Task: estimate the DFT-r2SCAN result for Eu₂BrClF₂ (P4mm, tetragonal).
Answer: mean phonon frequency (Eu) 96 cm-1, mean phonon frequency (Br) 109 cm-1, mean phonon frequency (Cl) 144 cm-1 and mean phonon frequency (F) 252 cm-1